Computed values

Compound, Symmetry, System, Method, γ_surf [J m⁻²]
BaTa2O6, Pbam, "(100) surface, 12.2 Å film", SevenNet-l3i5 (machine-learned potential), 0.73